{"formula": "ordered Sn0.25Ge0.5Si0.25O2", "sg": "C2/m", "xc": "rigid-ion Morse (force field)", "lowest q = 0 optical phonon frequency ν_opt (minus sign if imaginary) [cm⁻¹]": 143.9}
{"formula": "ordered Hf0.25Zr0.75O2", "sg": "P-42m", "case": "-3% biaxial strain in the (110) plane, other dimensions held", "xc": "DFT-PBEsol", "remark": "doubtful", "lowest q = 0 optical phonon frequency ν_opt (minus sign if imaginary) [cm⁻¹]": 58.58}
{"formula": "LuNi2Si2", "sg": "I4/mmm", "case": "-3% biaxial strain in the (001) plane", "xc": "DFT-PBEsol", "lowest q = 0 optical phonon frequency ν_opt (minus sign if imaginary) [cm⁻¹]": 147.1}
{"formula": "MoN2Ti", "sg": "P-6m2", "xc": "MACE-MPA-0 (machine-learned potential)", "lowest q = 0 optical phonon frequency ν_opt (minus sign if imaginary) [cm⁻¹]": 73.52}
{"formula": "HfZrS4", "case": "sheet", "xc": "DFT-PBEsol", "lowest q = 0 optical phonon frequency ν_opt (minus sign if imaginary) [cm⁻¹]": 56.92}
{"formula": "TlCl", "sg": "Cmcm", "xc": "DFT-PBEsol", "lowest q = 0 optical phonon frequency ν_opt (minus sign if imaginary) [cm⁻¹]": 21.70, "⟨ε_∞⟩": 5.340, "isotropically averaged refractive index n(λ → ∞)": 2.311, "measured": "TlCl (Pm-3m): electronic permittivity 5.1 (table mostly at 300 K), refractive index 2.136 (high-frequency electronic limit, n infinity)"}
{"formula": "Al2N3Y", "sg": "P-3m1", "xc": "r²SCAN+rVV10", "lowest q = 0 optical phonon frequency ν_opt (minus sign if imaginary) [cm⁻¹]": 143.6}
{"formula": "diarsenic triselenide", "case": "free-standing 2D crystal, +1.6% biaxial strain in its plane", "xc": "DFT (r2SCAN)", "remark": "doubtful: it relaxed to a cell whose proportions differ from the given one's by over 8%", "lowest q = 0 optical phonon frequency ν_opt (minus sign if imaginary) [cm⁻¹]": 25.59}
{"formula": "ordered SnS0.5Se0.5", "case": "free-standing 2D crystal", "xc": "DFT-PBEsol", "lowest q = 0 optical phonon frequency ν_opt (minus sign if imaginary) [cm⁻¹]": -53.81}
{"formula": "MgO6Zn5", "sg": "R3", "xc": "MACE-MPA-0 (machine-learned potential)", "lowest q = 0 optical phonon frequency ν_opt (minus sign if imaginary) [cm⁻¹]": 98.52}
{"formula": "WC-type VN", "sg": "P-6m2", "case": "+2% uniaxial strain along [1-100]", "xc": "GFN1-xTB (tight binding)", "lowest q = 0 optical phonon frequency ν_opt (minus sign if imaginary) [cm⁻¹]": 367.8}
{"formula": "ordered CsCl0.5Br0.5", "sg": "P4/mmm", "xc": "DFT-PBEsol", "lowest q = 0 optical phonon frequency ν_opt (minus sign if imaginary) [cm⁻¹]": 38.04, "⟨ε_∞⟩": 3.082, "isotropically averaged refractive index n(λ → ∞)": 1.756, "signed birefringence (n_ε − n_ω)": 0.000}